First-principles data

formula & case & functional & remark & result \\
\hline
an O vacancy with added H near the interface of amorphous Al2O3 on ZnO(11-20) & 0.5 Å into the ZnO from interface 1 & HSE06 & one site in one model; not checked against measurements & binding energy Eb referenced to an isolated H atom, positive for a bound state, with the defect charge unchanged at +1 3.51 eV; energy gain on capture of a neutral H atom from vacuum (Fermi level at the ZnO conduction-band minimum, positive if exothermic) 2.91 eV \\
gas-phase dissociation MnEt(CO)5⁻ → Mn(CO)5⁻ + C2H5 & - & ωB97M-V//ωB97X-D3(BJ) & not checked against measurements; far from the other functionals; the double hybrid and the other functionals disagree & energy of dissociation at 0 K -0.03 eV \\